Simulation summary

Na2CdTiO4 in I-4, Pb substituting for Na (site 2 of 2), 25% Pb by r²SCAN → lattice constant a 5.228 Å, lattice constant c 9.285 Å, mean distance from the doped site to its 4 nearest neighbours 2.487 Å, change in volume per atom 5.904 %
Ba2PtCu in R3m, (11-20) surface, 8.9 Å film by HISS → calculated band gap 0.00 eV
ordered NbGa1.5Al1.5 in P-4m2, neutral V_Ga (site 3 of 3), relative to the pure elements, supercell of 32 atoms by GGA-PBEsol → defect formation energy 2.33 eV
Pb2AlBiO6 in Fm-3m by M06-SX → calculated band gap 2.10 eV
TiTa2WN4 in P3m1, (11-20) slab, t_film = 7.2 Å by HSE06 → work function 4.51 eV
Hf5C4O in C2/m, B substituting for C (site 1 of 2), 1 in 12 by GGA-PBEsol → substitution energy 0.99 eV
G-phase Ti6Ni7Al16 by HISS → density of states within about 0.4 eV of the Fermi level 0.238 states/eV per atom
pyrochlore calcium pyrotantalate, Re_Ca, 1 of 8 replaced by GGA-PBEsol → substitution energy 9.05 eV
V4Al5 in I4/mmm, (001) slab, t_film = 5.3 Å by LDA → density of states within about 0.2 eV of the Fermi level 0.981 states/eV per atom
Zn2PbGeAs4 in C2 by r²SCAN → volume 24.6 Å³ per atom
RuB2, (100) film, about 10 Å thick, with Co for the outermost Ru by r2SCAN+rVV10 → calculated band gap 0.00 eV
TaV2SnS8 in P2/m by r²SCAN (remark: doubtful: it includes the strain energy of another functional's geometry) → energy of formation -0.90 eV per atom
In2GeSTe2 in I4mm, (110) surface, 5.9 Å film by r2SCAN+SOC → work function 4.07 eV
LaZnAl in Imm2, (100) slab, t_film = 9.2 Å by HSEsol+SOC → calculated band gap 0.00 eV
MgScCu2 in Fm-3m, (110) slab, t_film = 4.5 Å by optB88-vdW (remark: doubtful: it includes the strain energy of another functional's geometry) → surface energy 1.51 J/m²
Ag3AsO4 in P-43n, Se substituting for As, 1 in 4 by MS1 → density of states within about 0.4 eV of the Fermi level 0.049 states/eV per atom